Task: estimate the DFT-HSE06 result for Sn2Ge4SiC (Fmm2).
Answer: V/N 21.8 Å³ per atom

Task: estimate the HSE12s result for NaLiCu2S2 (No. 44).
Answer: V/N 16.6 Å³ per atom